Relaxed structures from a DFT study of these cases:
- a regular As-As bond with added H and OH near the interface of Al2O3 on As-terminated In0.5Ga0.5As(001)
- a regular As-As bond near the interface of Al2O3 on As-terminated In0.5Ga0.5As(001)

They can include metastable forms and reference structures, such as a clean host or a free molecule. Learned potentials proposed many of the starting structures, and made any amorphous part.

A periodic cell (Al58As56Ga24H6In24O82, charge -2), relaxed in r2SCAN:
250
Lattice="11.849 0 0 0 11.7451 0 -0.5169 -0.4714 31.2563" pbc="T T T"
As 0.909 0.725 0.242
As 7.965 2.138 0.16
As 4.172 4.751 0.207
As 8.13 7.761 0.282
As 10.677 4.877 0.414
H 5.27 5.79 0.369
As 0.702 6.538 0.481
As 9.629 9.724 0.623
As 3.474 9.367 0.655
In -0.017 2.786 1.55
In 5.769 2.978 1.624
In 5.815 8.754 1.552
Ga 2.67 11.497 1.599
Ga 8.55 0.057 1.685
Ga 2.656 5.756 1.887
Ga 9.038 5.965 1.878
In 11.732 8.643 1.865
As 4.156 1.343 2.976
As 10.107 1.417 3.086
As 7.419 4.436 3.1
As 4.225 7.218 3.18
As 7.3 10.217 3.18
As 1.464 4.142 3.279
As 1.426 10.161 3.302
As 10.186 7.324 3.508
In 5.704 -0.038 4.609
Ga 2.904 2.753 4.649
Ga 8.728 2.859 4.561
In 5.765 5.746 4.683
Ga 2.852 8.673 4.664
Ga 8.7 8.791 4.749
In 11.62 11.658 4.651
In -0.077 5.675 4.76
As 1.478 1.322 6.097
As 7.37 1.391 6.063
As 4.226 4.223 6.147
As 10.077 4.252 6.132
As 7.351 7.251 6.141
As 4.183 10.189 6.111
As 1.51 7.212 6.151
As 10.092 10.209 6.19
Ga 8.723 -0.059 7.584
In -0.11 2.808 7.573
In 5.825 2.801 7.642
Ga 2.86 5.732 7.581
Ga 8.743 5.772 7.589
In -0.12 8.687 7.608
In 5.781 8.737 7.606
Ga 2.821 11.618 7.601
As 10.129 1.354 9.031
As 1.474 4.299 9.033
As 4.213 7.208 9.027
As 4.205 1.323 9.08
As 7.402 4.312 9.082
As 10.118 7.217 9.068
As 1.485 10.153 9.078
As 7.391 10.203 9.051
In -0.127 -0.104 10.524
Ga 2.844 2.843 10.5
Ga 8.799 2.826 10.506
In -0.133 5.729 10.546
Ga 2.868 8.65 10.516
Ga 8.751 8.724 10.522
In 5.821 -0.119 10.587
In 5.786 5.783 10.555
As 1.45 1.424 11.947
As 7.456 1.385 11.99
As 10.153 4.221 12.013
As 4.207 4.277 12.001
As 1.506 7.182 11.968
As 7.389 7.253 11.994
As 4.267 10.068 11.986
As 10.139 10.172 11.979
Ga 2.87 -0.105 13.261
Ga 8.744 5.718 13.395
In -0.094 8.666 13.403
Ga 8.831 -0.06 13.483
In 5.885 2.868 13.478
Ga 2.821 5.708 13.497
In -0.101 2.808 13.596
In 5.854 8.667 13.619
As 4.193 1.341 14.717
As 1.417 10.333 14.699
As 10.147 7.136 14.779
As 7.549 10.221 14.943
As 7.389 4.398 14.991
As 4.146 7.148 14.977
As 10.168 1.354 15.111
As 1.467 4.294 15.088
Ga 2.831 8.94 16.101
In 5.766 -0.063 16.232
Ga 9 8.676 16.326
Ga 2.868 2.628 16.379
Ga 8.772 2.954 16.473
In -0.266 5.758 16.488
In -0.031 -0.187 16.585
In 5.748 5.778 16.64
H 5.512 8.816 17.223
As 0.86 7.979 17.41
As 4.503 9.897 17.572
As 2.142 0.708 17.727
As 7.583 7.288 17.719
H 8.457 0.372 17.768
As 7.351 1.414 17.78
As 4.595 3.612 17.755
As 10.798 9.482 17.908
As 10.062 4.453 18.216
H 1.294 7.724 18.843
Al 3.023 3.895 19.479
H 3.256 8.957 19.52
Al 8.508 5.827 19.75
Al -0.171 3.649 19.842
O 1.393 4.573 19.777
O 9.521 11.36 19.801
O -0.058 1.86 19.903
O 6.732 5.852 19.943
Al 1.54 1.006 20.05
Al 6.811 7.861 19.988
O 6.685 9.669 20.126
O 4.543 0.334 20.264
Al 7.411 1.747 20.251
O 3.573 9.339 20.34
Al 10.295 1.011 20.394
O 9.1 2.35 20.449
Al 5.009 10.446 20.444
O 8.614 7.513 20.582
Al 8.102 10.68 20.574
O 2.737 2.423 20.685
O 3.763 5.075 20.669
O 6.04 2.79 20.772
Al 4.495 1.883 20.862
Al 5.373 5.758 21.005
Al 2.038 5.713 21.109
O 1.064 -0.187 21.222
O 7.27 0.305 21.18
O 5.369 7.513 21.184
O 8.77 4.939 21.439
O 2.489 7.338 21.519
O 11.166 3.713 21.594
O 0.253 6.282 21.649
Al 9.692 8.254 21.806
Al 3.922 8.418 21.925
O 11.432 8.825 21.877
Al 9.32 3.315 21.962
O 8.974 9.876 21.962
O 10.418 0.845 22.217
O 4.749 10.063 22.194
Al 0.606 10.326 22.311
Al 0.961 7.756 22.414
Al 6.161 3.303 22.535
O 6.234 5.111 22.478
O 4.382 2.603 22.569
O 1.884 4.651 22.561
O 7.8 2.566 22.685
Al 0.095 4.892 22.67
Al 2.67 3.115 22.784
Al 7.962 5.783 22.769
O 1.89 9.349 22.981
Al 9.723 11.091 22.975
O 9.114 7.132 23.098
Al 11.365 1.9 23.314
O 1.233 2.268 23.337
Al 4.848 10.999 23.644
O 10.09 3.063 23.673
O 3.979 7.729 23.719
O 11.315 10.752 23.712
O 5.914 0.781 23.833
Al 7.542 1.381 23.978
O 8.516 -0.103 24.091
O 1.105 7.343 24.147
O 3.555 0.517 24.172
O 8.305 4.834 24.278
O 6.049 3.245 24.372
O 11.418 5.158 24.356
Al 4.63 1.964 24.473
Al 2.524 8.581 24.549
O 6.132 10.004 24.461
O 3.132 3.247 24.65
O 6.92 6.799 24.553
Al 5.188 7.173 24.848
Al 8.647 7.456 24.811
Al 9.892 4.363 24.931
O 8.941 9.13 24.918
O 3.723 9.962 24.893
O -0.18 1.395 25.022
Al 6.602 4.865 25.006
Al 7.745 10.312 25.057
Al 1.459 2.32 25.241
Al -0.234 -0.33 25.327
O 4.906 5.47 25.299
Al 0.722 6.123 25.357
Al 2.973 -0.323 25.676
O 7.939 1.706 25.736
Al 3.47 4.571 25.823
O 1.263 10.709 25.88
O 2.356 5.866 25.983
O 9.563 6.632 26.042
Al 5.277 9.858 26.041
O 2.395 1.248 26.325
O 4.911 2.003 26.291
O 0.924 3.597 26.284
O 2.174 8.417 26.323
O 9.838 3.47 26.448
O 5.213 8.102 26.371
O 10.267 -0.023 26.475
Al 9.567 1.665 26.534
Al 6.568 2.457 26.596
O 6.82 4.226 26.662
O 7.031 10.276 26.685
O 4.352 11.113 26.925
O 0.243 6.687 26.99
Al 10.499 7.49 27.274
O 11.091 9.186 27.278
Al 1.075 9.522 27.321
Al 3.483 1.999 27.539
O 3.418 3.819 27.479
Al 2.104 6.973 27.489
Al 1.081 3.611 28.01
Al 10.582 10.776 27.97
Al 5.156 7.617 28.085
O 9.386 1.908 28.326
O 6.896 2.043 28.282
Al 9.66 3.7 28.266
Al 6.732 4.872 28.287
O 3.788 6.516 28.271
Al 7.658 9.997 28.304
O 8.407 8.437 28.364
O 0.429 11.08 28.372
O 6.555 6.601 28.47
O 1.818 2.088 28.66
O 11.316 4.082 28.7
O 1.655 5.252 28.742
O 1.746 8.445 28.67
O 9.024 11.094 28.733
Al 4.731 11.222 28.677
O 8.425 4.891 28.775
O 4.681 9.155 28.838
O 4.443 1.333 28.919
O 10.297 6.736 28.895
Al 3.582 4.871 28.971
Al 7.989 0.828 29.106
Al 8.41 6.838 29.126
O 6.526 11.18 29.068
O 5.407 4.096 29.155
O 2.95 11.04 29.228
Al 1.508 0.423 29.346
Al -0.107 5.717 29.326
Al 5.709 2.361 29.586
Al 3.023 9.277 29.595
H 9.54 9.41 30.446

A periodic cell (Al58As56Ga24H6In24O82), relaxed in r2SCAN:
250
Lattice="11.849 0 0 0 11.7451 0 -0.5169 -0.4714 31.2563" pbc="T T T"
As 0.869 0.703 0.221
As 4.148 4.738 0.243
As 7.973 2.102 0.257
As 8.096 7.748 0.271
As 10.628 4.846 0.431
H 5.255 5.761 0.446
As 0.657 6.505 0.529
As 3.422 9.331 0.646
As 9.578 9.707 0.652
In 5.76 8.735 1.55
In 11.786 2.751 1.55
Ga 2.611 11.462 1.589
Ga 8.507 0.025 1.737
In 5.713 2.941 1.667
Ga 2.609 5.731 1.918
Ga 8.979 5.949 1.872
In 11.668 8.62 1.885
As 4.073 1.317 2.979
As 10.061 1.402 3.107
As 7.358 4.426 3.104
As 4.16 7.212 3.191
As 7.223 10.195 3.193
As 1.394 4.117 3.286
As 1.362 10.146 3.298
As 10.107 7.305 3.515
In 5.615 -0.06 4.608
Ga 8.66 2.849 4.555
Ga 2.825 2.732 4.651
In 5.689 5.726 4.675
Ga 2.771 8.661 4.66
Ga 8.616 8.773 4.745
In 11.555 11.633 4.652
In 11.69 5.65 4.75
As 7.278 1.387 6.045
As 1.389 1.312 6.098
As 4.133 4.22 6.138
As 9.983 4.251 6.133
As 1.411 7.208 6.136
As 7.251 7.248 6.134
As 4.074 10.191 6.114
As 9.996 10.203 6.179
In 11.636 2.792 7.549
Ga 8.617 -0.062 7.554
In 5.728 2.796 7.614
Ga 2.756 5.729 7.55
Ga 8.634 5.774 7.567
In 5.663 8.729 7.578
In 11.62 8.677 7.579
Ga 2.712 11.618 7.602
As 10.009 1.355 9.011
As 1.36 4.304 8.999
As 4.086 7.212 9.007
As 9.988 7.233 9.048
As 7.257 10.214 9.016
As 4.09 1.349 9.066
As 7.285 4.319 9.063
As 1.349 10.155 9.067
In 5.695 -0.102 10.543
In 11.572 -0.115 10.503
Ga 8.681 2.834 10.462
Ga 2.728 2.875 10.467
In 11.577 5.718 10.478
In 5.659 5.788 10.513
Ga 2.722 8.646 10.474
Ga 8.593 8.736 10.471
As 1.312 1.451 11.883
As 1.329 7.182 11.921
As 4.118 10.085 11.924
As 7.312 1.425 11.954
As 10.017 4.236 11.981
As 4.067 4.328 11.997
As 7.247 7.261 11.969
As 9.928 10.198 11.954
Ga 2.715 -0.084 13.166
Ga 8.596 5.718 13.346
In 11.501 8.616 13.301
In 5.768 2.926 13.434
Ga 8.638 -0.014 13.456
In -0.222 2.829 13.523
Ga 2.649 5.76 13.456
In 5.691 8.697 13.534
As 1.177 10.322 14.495
As 4.125 1.302 14.607
As 9.971 7.096 14.791
As 3.943 7.256 14.933
As 7.342 10.253 14.924
As 7.267 4.437 14.998
As 10.027 1.408 15.059
As 1.346 4.282 15.057
Ga 2.571 9.044 15.977
Ga 2.852 2.624 16.206
Ga 8.818 8.704 16.244
In 5.559 -0.086 16.297
In 11.576 11.451 16.375
Ga 8.629 2.954 16.462
In 5.471 5.764 16.499
In 11.5 5.769 16.471
H 5.897 8.882 17.235
As 0.689 8.019 17.353
As 6.867 7.758 17.525
As 1.916 0.676 17.591
As 4.56 3.57 17.636
As 3.532 10.582 17.599
H 8.385 0.329 17.706
As 7.281 1.374 17.777
As 10.598 9.48 17.838
As 10.025 4.489 18.26
H 1.161 7.838 18.782
Al 3.098 3.919 19.433
H 3.635 9.438 19.518
O 9.62 -0.268 19.794
O 1.483 4.623 19.765
O 6.938 5.814 19.836
O 0.041 1.936 19.853
Al -0.095 3.735 19.88
Al 1.616 1.004 20.015
Al 8.693 5.68 20.012
Al 6.966 7.793 19.997
O 4.345 9.185 20.127
O 6.974 9.569 20.134
Al 7.442 1.688 20.24
O 4.502 0.249 20.335
Al 10.415 1.088 20.427
O 2.823 2.38 20.419
O 9.118 2.336 20.514
O 8.816 7.454 20.463
Al 8.301 10.648 20.528
O 3.899 5.101 20.577
Al 5.479 10.592 20.652
O 6.058 2.703 20.775
Al 4.481 1.83 20.873
Al 5.558 5.67 20.934
O 7.119 0.124 20.976
Al 2.195 5.781 21.07
O 1.11 -0.167 21.192
O 5.672 7.395 21.286
O 2.662 7.442 21.423
O 11.239 3.751 21.629
O 8.834 4.915 21.627
O 0.414 6.322 21.605
Al 9.824 8.24 21.77
Al 4.212 8.387 21.835
O -0.298 8.838 21.84
O 9.134 9.893 21.935
Al 9.364 3.266 22.066
O 10.523 0.869 22.244
O 4.924 10.044 22.263
Al 0.677 10.355 22.322
O 6.309 5.012 22.432
Al 1.122 7.811 22.365
O 4.362 2.609 22.549
Al 6.187 3.228 22.538
O 2.034 4.734 22.545
O 7.832 2.478 22.697
Al 0.223 4.95 22.66
Al 7.947 5.806 22.929
Al 2.774 3.251 23.008
O 1.965 9.396 22.991
Al 9.811 11.092 23.027
O 9.201 7.141 23.06
Al -0.386 1.921 23.366
O 1.311 2.391 23.398
O 10.144 3.034 23.736
O 4.111 7.73 23.679
O 11.396 10.746 23.734
Al 4.906 10.98 23.719
O 5.958 0.775 23.828
O 8.571 -0.069 24.09
Al 7.569 1.402 24.074
O 1.253 7.317 24.078
O 3.61 0.507 24.23
O -0.344 5.16 24.346
O 6.096 3.193 24.373
O 8.35 4.777 24.374
O 7.041 6.817 24.407
Al 2.644 8.573 24.522
O 6.227 10.029 24.52
Al 4.697 1.925 24.556
O 3.253 3.265 24.756
Al 5.318 7.17 24.812
Al 8.766 7.523 24.771
O 9.053 9.198 24.86
O 3.817 9.949 24.923
O -0.045 1.347 25.023
Al 9.983 4.359 24.986
Al 6.673 4.744 25.097
Al 7.836 10.347 25.101
Al 1.517 2.294 25.328
O 5.037 5.473 25.33
Al 0.818 6.155 25.325
Al -0.158 -0.356 25.364
Al 3.047 -0.348 25.736
O 7.962 1.66 25.833
Al 3.596 4.596 25.917
O 1.344 10.692 25.902
O 2.429 5.84 25.982
O 9.627 6.663 26.009
Al 5.38 9.838 26.092
O 0.963 3.564 26.347
O 2.251 8.39 26.296
O 2.477 1.229 26.386
O 4.982 1.961 26.357
O 5.339 8.07 26.358
O 10.335 -0.01 26.503
O 9.896 3.446 26.501
Al 9.596 1.65 26.626
O 6.847 4.14 26.748
O 7.139 10.265 26.728
Al 6.617 2.373 26.757
O 0.308 6.705 26.936
O 4.44 11.088 26.963
Al 10.567 7.482 27.273
O 11.147 9.187 27.268
Al 1.14 9.491 27.311
O 3.502 3.813 27.538
Al 2.157 6.952 27.488
Al 3.532 1.99 27.619
Al 10.653 10.767 28.002
Al 1.125 3.602 28.067
Al 5.221 7.589 28.081
Al 9.72 3.683 28.341
O 3.85 6.488 28.26
O 9.43 1.896 28.403
O 6.951 2.01 28.423
Al 6.779 4.842 28.361
O 8.486 8.411 28.371
Al 7.739 9.973 28.355
O 0.502 11.061 28.376
O 6.616 6.574 28.469
O 1.885 2.083 28.709
O 1.803 8.419 28.651
Al 4.796 11.198 28.723
O -0.475 4.06 28.768
O 8.481 4.882 28.803
O 1.693 5.268 28.755
O 4.731 9.121 28.838
O 9.099 11.078 28.778
O 10.368 6.711 28.882
O 4.503 1.311 28.978
Al 3.633 4.873 29.029
Al 8.472 6.818 29.138
O 6.592 11.137 29.122
Al 8.047 0.787 29.221
O 5.459 4.082 29.243
O 3.01 11.02 29.251
Al 1.56 0.401 29.376
Al -0.059 5.701 29.388
Al 3.069 9.251 29.595
Al 5.738 2.344 29.705
H 9.503 9.422 30.483

A periodic cell (Al58As56Ga24H6In24O82, charge -1, net moment 1 μB), relaxed in r2SCAN:
250
Lattice="11.849 0 0 0 11.7451 0 -0.5169 -0.4714 31.2563" pbc="T T T"
As 0.873 0.689 0.218
As 4.117 4.731 0.226
As 8.009 2.077 0.27
As 8.085 7.702 0.257
As 10.6 4.799 0.416
H 5.239 5.732 0.448
As 0.632 6.475 0.532
As 3.426 9.314 0.639
As 9.571 9.673 0.643
In 5.761 8.703 1.543
In 11.769 2.724 1.554
In 5.704 2.905 1.61
Ga 2.611 11.441 1.59
Ga 8.532 -0.001 1.716
Ga 2.592 5.722 1.907
Ga 8.954 5.903 1.856
In 11.654 8.595 1.876
As 4.072 1.296 2.97
As 10.063 1.371 3.117
As 7.335 4.378 3.085
As 4.155 7.189 3.185
As 7.23 10.17 3.177
As 1.389 4.097 3.278
As 1.355 10.116 3.289
As 10.089 7.266 3.497
Ga 8.651 2.82 4.546
Ga 2.818 2.706 4.643
In 5.612 11.653 4.592
In 11.674 5.62 4.743
In 5.682 5.692 4.661
Ga 2.767 8.636 4.654
Ga 8.604 8.738 4.735
In 11.556 11.603 4.655
As 7.267 1.357 6.037
As 1.386 1.286 6.097
As 4.122 4.196 6.132
As 9.97 4.219 6.127
As 1.399 7.181 6.124
As 7.24 7.214 6.126
As 4.068 10.167 6.105
As 9.986 10.17 6.171
Ga 8.607 -0.091 7.546
In 11.624 2.763 7.54
Ga 2.743 5.705 7.544
In 5.718 2.767 7.607
Ga 8.628 5.743 7.56
In 11.61 8.646 7.575
In 5.654 8.699 7.566
Ga 2.711 11.594 7.598
As 9.998 1.327 9.008
As 1.345 4.278 8.99
As 4.074 7.188 9.004
As 9.978 7.2 9.04
As 7.246 10.186 9.007
As 4.081 1.326 9.065
As 7.272 4.293 9.061
As 1.341 10.129 9.06
In 5.689 -0.126 10.534
In 11.562 -0.145 10.501
Ga 8.665 2.807 10.46
Ga 2.718 2.856 10.459
In 11.564 5.69 10.472
In 5.642 5.759 10.514
Ga 2.709 8.622 10.471
Ga 8.588 8.707 10.457
As 1.301 1.43 11.877
As 1.315 7.156 11.92
As 4.106 10.067 11.92
As 9.916 10.163 11.944
As 7.3 1.397 11.955
As 10.002 4.213 11.979
As 4.045 4.305 11.999
As 7.231 7.245 11.959
Ga 2.705 -0.1 13.165
Ga 8.573 5.7 13.337
In 11.488 8.592 13.297
Ga 8.644 -0.04 13.443
In 5.755 2.908 13.425
In 11.61 2.799 13.521
Ga 2.635 5.742 13.459
In 5.677 8.679 13.532
As 1.165 10.303 14.491
As 4.116 1.286 14.612
As 9.954 7.074 14.789
As 3.923 7.246 14.937
As 7.329 10.241 14.918
As 10.006 1.38 15.048
As 7.245 4.422 14.984
As 1.325 4.263 15.058
Ga 2.558 9.039 15.981
Ga 2.839 2.613 16.206
Ga 8.802 8.691 16.234
In 5.554 -0.097 16.308
In 11.562 11.439 16.362
Ga 8.65 2.966 16.451
In 5.466 5.755 16.481
In 11.485 5.758 16.479
H 5.889 8.873 17.238
As 0.672 8.015 17.352
As 6.857 7.748 17.53
As 1.898 0.67 17.594
As 4.55 3.567 17.634
As 3.513 10.58 17.604
H 8.382 0.33 17.703
As 7.281 1.379 17.767
As 10.578 9.472 17.829
As 10.034 4.515 18.309
H 1.139 7.832 18.783
Al 3.104 3.936 19.434
H 3.656 9.458 19.509
O 9.638 -0.24 19.81
O 1.496 4.644 19.781
O 0.045 1.97 19.864
Al -0.09 3.771 19.902
O 6.96 5.829 19.854
Al 1.613 1.026 20.012
Al 8.718 5.705 20.037
Al 6.978 7.809 20
O 4.36 9.206 20.128
O 6.989 9.588 20.135
Al 7.446 1.704 20.224
O 4.516 0.265 20.338
Al 10.418 1.127 20.435
O 2.827 2.394 20.416
O 9.113 2.364 20.529
O 8.821 7.482 20.482
Al 8.316 10.669 20.529
O 3.912 5.116 20.581
Al 5.495 10.611 20.653
O 6.067 2.719 20.776
Al 4.486 1.848 20.867
Al 5.571 5.686 20.938
O 7.132 0.143 20.978
Al 2.209 5.798 21.077
O 1.112 -0.142 21.197
O 5.681 7.412 21.288
O 2.673 7.461 21.421
O 0.425 6.341 21.611
O 11.254 3.757 21.662
O 8.839 4.94 21.657
Al 9.836 8.265 21.78
Al 4.224 8.405 21.832
O -0.286 8.859 21.84
O 9.146 9.92 21.943
Al 9.36 3.288 22.087
O 10.525 0.916 22.256
O 4.937 10.06 22.264
Al 0.685 10.378 22.324
O 6.308 5.028 22.442
Al 1.134 7.833 22.361
O 4.366 2.625 22.545
Al 6.191 3.242 22.537
O 2.048 4.759 22.558
O 7.835 2.497 22.716
Al 0.234 4.976 22.674
Al 7.942 5.841 22.947
Al 2.787 3.274 23.016
O 1.975 9.418 22.99
Al 9.82 11.134 23.022
O 9.233 7.16 23.07
Al -0.385 1.978 23.371
O 1.322 2.419 23.411
O 4.121 7.747 23.676
O 11.401 10.771 23.729
Al 4.915 10.992 23.72
O 5.963 0.783 23.836
O 10.136 3.075 23.763
O 8.577 -0.049 24.095
Al 7.569 1.419 24.088
O 1.265 7.338 24.073
O 3.613 0.521 24.23
O 6.093 3.195 24.373
O 8.333 4.81 24.398
O -0.334 5.185 24.356
O 7.057 6.889 24.369
Al 2.656 8.59 24.52
O 6.238 10.043 24.521
Al 4.701 1.933 24.564
O 3.273 3.283 24.762
Al 5.34 7.193 24.8
Al 8.78 7.548 24.771
O 9.074 9.218 24.885
O 3.827 9.964 24.922
O -0.044 1.373 25.022
Al 9.978 4.413 25.015
Al 6.67 4.718 25.114
Al 7.848 10.362 25.105
Al 1.523 2.31 25.333
O 5.061 5.494 25.329
Al 0.832 6.181 25.322
Al -0.153 -0.332 25.359
Al 3.053 -0.335 25.737
O 7.963 1.669 25.848
Al 3.612 4.618 25.92
O 1.348 10.708 25.894
O 2.441 5.857 25.976
O 9.641 6.659 25.997
Al 5.39 9.853 26.094
O 0.972 3.58 26.35
O 2.26 8.406 26.293
O 2.484 1.244 26.386
O 4.99 1.962 26.365
O 5.348 8.085 26.352
O 10.344 0.009 26.503
O 9.894 3.471 26.516
Al 9.603 1.672 26.631
O 7.146 10.281 26.73
Al 6.62 2.361 26.793
O 6.839 4.128 26.763
O 0.315 6.728 26.927
O 4.445 11.099 26.964
Al 10.57 7.494 27.271
O 11.152 9.199 27.268
Al 1.145 9.506 27.307
O 3.512 3.828 27.537
Al 2.16 6.965 27.49
Al 3.538 2.003 27.626
Al 10.662 10.781 28.001
Al 1.133 3.617 28.069
Al 5.226 7.599 28.072
O 3.855 6.5 28.251
O 9.438 1.902 28.407
Al 9.726 3.689 28.364
Al 6.78 4.847 28.37
O 6.619 6.581 28.447
O 8.495 8.412 28.354
Al 7.749 9.978 28.354
O 0.514 11.075 28.367
O 6.956 2.017 28.457
O 1.808 8.434 28.646
O 1.894 2.096 28.71
O 1.694 5.291 28.741
Al 4.803 11.208 28.727
O -0.465 4.068 28.773
O 8.484 4.894 28.797
O 4.735 9.129 28.831
O 9.107 11.082 28.776
O 10.374 6.715 28.876
O 4.512 1.32 28.981
Al 3.639 4.889 29.032
Al 8.474 6.821 29.135
O 6.598 11.136 29.123
Al 8.058 0.79 29.242
O 5.459 4.095 29.25
O 3.018 11.028 29.252
Al 1.567 0.41 29.381
Al -0.053 5.711 29.395
Al 3.075 9.258 29.596
Al 5.733 2.359 29.741
H 9.515 9.387 30.479
